Simulation summary

According to hybrid DFT (HSE06), the (010) surface of Sc3TeSe in P21/m (7.8 Å film) (remark: doubtful: it includes the strain energy of another functional's geometry) has a surface energy per unit area of 1.00 J/m². According to DFT (r2SCAN), the Cr₄ZnC₂P(11-20) surface in P-6m2 (4.3 Å thin film) (remark: doubtful: it includes the strain energy of another functional's geometry) has a surface energy per unit area of 2.04 J/m². At the DFT-PBEsol level, the TiPo(11-20) surface in P6₃/mmc (7.4 Å thin film) shows a surface energy per unit area of 0.72 J/m². According to PET-OMat-S (machine-learned potential), the Co₃CuAl₂(110) surface in P4mm (5.9 Å thin film) has a surface energy per unit area of 1.79 J/m². At the DFT-PBEsol level, the Zn₂SnSiAs₄(100) surface in I-42m (5.7 Å thin film) shows a surface energy per unit area of 0.74 J/m². At the DFT-PBEsol level, the Sc₃Ru₂Ni(110) surface in P4/mmm (6.7 Å thin film) shows a surface energy per unit area of 2.06 J/m². According to DFT-PBEsol, the Cd₄HgSTe₄(11-20) surface in R3m (9.0 Å thin film) has a surface energy per unit area of 0.22 J/m². At the PBEsol+D3 level, the (11-20) surface of InBP2 in P3m1 (9.0 Å film) (remark: doubtful: it includes the strain energy of another functional's geometry) shows a surface energy per unit area of 0.20 J/m². According to BEEF-vdW, the Sc₂In₂GaN₅(010) surface in Immm (6.8 Å thin film) (remark: doubtful: it includes the strain energy of another functional's geometry) has a surface energy per unit area of 0.84 J/m². According to LAK, the beta-NaN₃(10-10) surface (6.3 Å thin film) (remark: doubtful: it includes the strain energy of another functional's geometry) has a surface energy per unit area of 0.44 J/m². According to DFT-PBEsol, the (110) surface of Fe5Ir in P4/mmm (7.9 Å film) has a surface energy per unit area of 2.88 J/m². At the PET-OMat-S (machine-learned potential) level, the Ca₂MnN₃(001) surface in P-1 (17.3 Å thin film) shows a surface energy per unit area of 0.96 J/m². According to r²SCAN+D4, the layered antiperovskite Na₄OI₂(100) surface (11.6 Å thin film) has a surface energy per unit area of 0.35 J/m². According to hybrid DFT (HSE06), the (010) surface of PbSn5Te6 in C2/m (13.4 Å film) (remark: doubtful: it includes the strain energy of another functional's geometry) has a surface energy per unit area of 0.23 J/m². According to HISS+SOC, the (0001) surface of Rh2Pd in P-3m1 (19.8 Å film) (remark: doubtful: it includes the strain energy of another functional's geometry) has a surface energy per unit area of 2.46 J/m². At the DFT-PBEsol level, the Hf₂NbAl(010) surface in Cmcm (14.8 Å thin film) shows a surface energy per unit area of 2.20 J/m². At the DFT-PBEsol level, the CsTlZn₂Sb₂(11-20) surface in P-3m1 (9.0 Å thin film) shows a surface energy per unit area of 0.39 J/m². At the vdW-DF-C09 level, the Nb₂B₃(001) surface in Cmcm (9.3 Å thin film) (remark: doubtful: it includes the strain energy of another functional's geometry) shows a surface energy per unit area of 3.68 J/m². At the MACE-MPA-0 (machine-learned potential) level, the HfMoGe(001) surface in Pnma (12.4 Å thin film) shows a surface energy per unit area of 2.19 J/m². According to DFT-PBEsol, the KRhTe₂(10-10) surface in P-3m1 (17.7 Å thin film) has a surface energy per unit area of 0.46 J/m². According to HSEsol, the TiCu₂(010) surface in Cmcm (11.3 Å thin film) (remark: doubtful: it includes the strain energy of another functional's geometry) has a surface energy per unit area of 2.02 J/m². According to DFT (r2SCAN), the Ni₂AuSn₂Sb₂(0001) surface in R-3m (8.8 Å thin film) has a surface energy per unit area of 0.51 J/m². According to hybrid DFT (HSE06), the Zr₄C₂TeSe(11-20) surface in P-6m2 (5.2 Å thin film) (remark: doubtful: it includes the strain energy of another functional's geometry) has a surface energy per unit area of 1.87 J/m². According to hybrid DFT (HSE06), the In₂AlAs₃(100) surface in C2 (6.3 Å thin film) has a surface energy per unit area of 0.68 J/m². According to r²SCAN+SOC, the Ca₃Ag₂F₈(100) surface in P2/m (20.0 Å thin film) (remark: doubtful: it includes the strain energy of another functional's geometry) has a surface energy per unit area of 0.31 J/m². According to hybrid DFT (HSE06), the Ti₂Al(10-10) surface in P-62m (4.3 Å thin film) (remark: doubtful: it includes the strain energy of another functional's geometry) has a surface energy per unit area of 1.84 J/m². According to hybrid DFT (HSE06), the LuWO₄(010) surface in P2/c (11.0 Å thin film) (remark: doubtful: it includes the strain energy of another functional's geometry) has a surface energy per unit area of 0.61 J/m². At the PET-OMAD-S (machine-learned potential) level, the W₃MoC₄(11-20) surface in P-6m2 (4.3 Å thin film) shows a surface energy per unit area of 3.92 J/m². At the MS1 level, the MgYAuAg(110) surface in F-43m (9.7 Å thin film) (remark: doubtful: it includes the strain energy of another functional's geometry) shows a surface energy per unit area of 1.03 J/m². According to WC, the (110) surface of orthorhombic PtSi in Pnma (4.5 Å film) (remark: doubtful: it includes the strain energy of another functional's geometry) has a surface energy per unit area of 1.80 J/m². At the DFT-PBEsol level, the (110) surface of SnTe3 in P4/mmm (9.4 Å film) shows a surface energy per unit area of 0.22 J/m². According to rMS-RPBEl, the YNi₂In(10-10) surface in P6₃/mmc (11.3 Å thin film) (remark: doubtful: it includes the strain energy of another functional's geometry) has a surface energy per unit area of 1.60 J/m².